Simulation summary

We ran PET-OMat-S+D3(BJ) (machine-learned potential) on monoclinic AlIn$_{3}$N$_{6}$Sc$_{2}$ in P2/m and found that its E$_{f}$ is -0.8 eV per atom.
We ran PBE on ScYN2 in C2 and found that its E$_{f}$ is -1.7 eV per atom.
When trigonal CN$_{2}$Zr$_{3}$ in P$\bar{3}$m1 is calculated with LDA (remark: doubtful: it includes the strain energy of another functional's geometry), the E$_{f}$ is -1.8 eV per atom.
We ran PBEsol on monoclinic C$_{3}$N$_{3}$Nb$_{2}$Zr$_{4}$ in Pm and found that its E$_{f}$ is -1.4 eV per atom.
We ran r2SCAN on hexagonal ordered SrCl$_{1.5}$I$_{0.5}$ in P$\bar{6}$m2 and found that its E$_{f}$ is -2.4 eV per atom.
We ran PET-MAD-S 1.6 (machine-learned potential) on orthorhombic Bi$_{2}$Ca in Cmcm and found that its E$_{f}$ is -0.6 eV per atom.
When a two-dimensional crystal of monoclinic Br$_{6}$Mg$_{2}$Sn in C2/m (1-layer) is calculated with PBE+D3(BJ), the E$_{f}$ is -1.4 eV per atom.
When monoclinic BaHfLa$_{2}$O$_{6}$ in P2$_{1}$/c is calculated with WC (remark: doubtful: it includes the strain energy of another functional's geometry), the E$_{f}$ is -3.4 eV per atom.
We ran MACE-MPA-0 (machine-learned potential) on trigonal AsGa$_{2}$N in P3m1 and found that its E$_{f}$ is -0.1 eV per atom.
We ran LDA on monoclinic BBr$_{2}$NY$_{2}$ in Cm (remark: doubtful: it includes the strain energy of another functional's geometry) and found that its E$_{f}$ is -1.6 eV per atom.
We ran PW91 on rhombohedral AsBrCr in R3m (remark: doubtful: it includes the strain energy of another functional's geometry) and found that its E$_{f}$ is -0.3 eV per atom.
When a two-dimensional crystal of Bi$_{2}$GaGe$_{2}$InSe$_{8}$ is calculated with MACE-MPA-0 (machine-learned potential), the E$_{f}$ is -0.4 eV per atom.